compound  space group  case  method  remark  computed electronic band gap [eV]
GaRuLa2O6  P4/mmm  at 3 GPa  PBE  -  0.00
KTi2TaO6  P4mm  at 5 GPa  r2SCAN  not the ground state  0.00
PbSi5C6  P3m1  -  GFN1-xTB (tight binding)  -  1.63
GeOSe  P4/nmm  -  r2SCAN  -  0.00
AlYSc3N5  R3m  -  r2SCAN  -  0.48
FeNiSn2  P6/mmm  -  r2SCAN  -  0.00
TiWSe5  Pmn21  at 2.5 GPa  HSE06  -  0.94
LaYPt4Ga4  P4mm  -1% biaxial strain in the (001) plane  PBEsol  -  0.00
NbTi3Hf2N6  C2/m  -  r2SCAN  -  0.00
GaBa3PO7  P63mc  -  r2SCAN  -  3.68
GaB3N3P  Pmm2  -  revPBE+D3(BJ)  -  1.50
Ag3Cl2F  I4/mmm  -  MS2  -  0.82
In4PAsSb2  R3m  -1% biaxial strain in the (0001) plane  r2SCAN+rVV10  -  0.00
Cs2Au2Br5I  Fmm2  -  r2SCAN  -  0.74
CdPbSSe  R3m  +2% uniaxial strain along [0001], other dimensions held  PBE  -  0.68
SnSe2  -  sheet, +2.4% uniaxial strain in its plane, at right angles to a shortest lattice vector, other dimensions held  HSE06@PBE  -  1.32